| crystal | space group | functional | result |
|---|---|---|---|
| Ba$_4$ZnTiTa$_2$O$_{12}$ | P4/mmm, no. 123 | DFT-r2SCAN | absolute value of the nuclear quadrupole coupling constant of zinc 4.29 MHz; highest NQR transition frequency for Zn 1.29 MHz; principal component of the electric field gradient at the titanium site -1.23 ×10²¹ V/m²; quadrupole asymmetry parameter for titanium 0.00; absolute value of the nuclear quadrupole coupling constant of titanium 7.36 MHz; highest NQR transition frequency for Ti 1.58 MHz |
| Mg$_5$PdIn$_2$Ga$_2$ | P4/mbm, no. 127 | DFT-r2SCAN | absolute value of the nuclear quadrupole coupling constant of indium 123 MHz; highest NQR transition frequency for In 20.3 MHz; principal component of the electric field gradient at the gallium site 3.88 ×10²¹ V/m²; quadrupole asymmetry parameter for gallium 0.52; absolute value of the nuclear quadrupole coupling constant of gallium 16.0 MHz; highest NQR transition frequency for Ga 8.37 MHz |
| Na2NHSO3 | Pccn | DFT-r2SCAN | absolute value of the nuclear quadrupole coupling constant of hydrogen 0.263 MHz; highest NQR transition frequency for H 0.205 MHz; principal component of the electric field gradient at the sulfur site -3.28 ×10²¹ V/m²; quadrupole asymmetry parameter for sulfur 0.24; absolute value of the nuclear quadrupole coupling constant of sulfur 5.50 MHz; highest NQR transition frequency for S 2.78 MHz |
| Mg6InSn12 | R-3 | DFT-r2SCAN | absolute value of the nuclear quadrupole coupling constant of indium 115 MHz; highest NQR transition frequency for In 19.2 MHz |